First-principles data

formula; space group; system; functional; remark; calculated energy gap [eV]
Eu2H2N; P-3m1; -; r2SCAN; -; 0.0
Ag2BrCl; R-3m; -; DD-RSH-CAM with spin-orbit coupling; -; 3.0
As2Cs3O6Y; P-3m1; -; HSE06; -; 4.2
elpasolite AlF6NaRb2; Fm-3m; -; r2SCAN; -; 8.2
Co2IPr2Si2; P-4m2; -; r2SCAN; 4f levels left out; 0.0
Be2Rh3; P4/mmm; no spin; r2SCAN; -; 0.0
CsH3Sr; Pm-3m; -; HSE06; -; 3.8
O16PbSi4Zr3; I-42d; -; HSE06; -; 3.8